Crystal  System  Functional  Remark  ΔE_bulk of the parent crystal at the same strain vs. the strain-free m-phase (P21/c) [meV per cation]
substrate-free HfO2 film with a thickness of 8 cation layers, cut parallel to the (101) plane of the polar Pca21 crystal  unpassivated film, in-plane lattice biaxially strained by -1.5%, c is the polar axis  r²SCAN on r²SCAN+rVV10 geometries  not checked against measurements  88.0